Computed values

SevenNet-l3i5 (machine-learned potential) run on LaNaOS (No. 129) finished: volume = 20.0 Å³/atom
optB88-vdW run on Ga2GeS (No. 122) finished: theoretical smallest direct gap = 0.605 eV
HSE12 run on ordered Mg0.6Zn0.4S (No. 160) finished: theoretical smallest direct gap = 4.025 eV
r2SCAN+D3(BJ) run on VF2Cl2 (P2/c), at 6 GPa finished: magnetic moment = 0.20 μB/atom
r2SCAN run on CoRh2Pd (I-4m2) (remark: without LO-TO splitting) finished: highest zone-center phonon = 220 cm-1
r2SCAN run on Sr2Ca4P3At3 (No. 12) finished: formation energy = -1.65 eV/atom
PBEsol run on Rb6OTe2 (P-3m1) (remark: without LO-TO splitting) finished: highest zone-center phonon = 260 cm-1
MGGAC run on InGa2Al2As5 (No. 119), +3% [110] uniaxial strain, lateral dimensions fixed finished: theoretical smallest direct gap = 1.707 eV
BEEF-vdW run on ZrAgCu (I4mm) finished: elastic constant C13 = 93.87 GPa, elastic constant C33 = 145.8 GPa, elastic constant C44 = 51.23 GPa, Poisson's ratio (Hill average) = 0.398
rVV10 run on TlCdFBr2 (No. 11), under biaxial strain of -0.5% in the (001) plane finished: theoretical band gap = 2.85 eV
rVV10 run on PtPdTe3S (No. 156) finished: elastic constant C33 = 60.61 GPa, elastic constant C44 = 20.64 GPa, Poisson's ratio (Hill average) = 0.308
PBEsol run on LaZnAl (No. 12) finished: resistivity at 300 K = 65.5 μΩ cm
r2SCAN run on In3GaP3As (No. 6), under 2 GPa finished: volume = 24.3 Å³/atom
PBEsol run on Au3NbSe2STe (No. 8) finished: formation energy = -0.31 eV/atom
r2SCAN+D3(BJ)-ATM run on Ba2NbSnO6 (Fm-3m) finished: theoretical band gap = 0.00 eV
PBEsol run on Cs2PdH4 (No. 136), +1.2% uniaxial strain parallel to [001] finished: lowest optical phonon at the zone centre (negative if imaginary) = 31.05 cm⁻¹, mean electronic relative permittivity = 3.040, long-wavelength refractive index (mean over directions) = 1.744, birefringence (extraordinary less ordinary index) = 0.023